{"formula": "Nb6/Ta(110)", "case": "lowest flat-lying form", "xc": "r2SCAN+rVV10", "shortest intracluster Nb–Nb distance [Å]": 2.69, "shortest bond length to surface Ta [Å]": 2.58, "Σq_Bader over the cluster atoms [e]": -0.44, "sum of the Hirshfeld spin moments of the cluster atoms [μ_B]": 0.5, "cluster adhesion energy referenced to the unrelaxed gas-phase cluster in its supported shape (positive means bound) [eV]": 24.28}